Computed values

* MgGeTi2O6, nanosheet: DFT (LDA) (remark: doubtful: it includes the strain energy of another functional's geometry) enthalpy of mixing from the two-dimensional end members GeTiO3 and MgTiO3 of the same structure type -33.68 meV/atom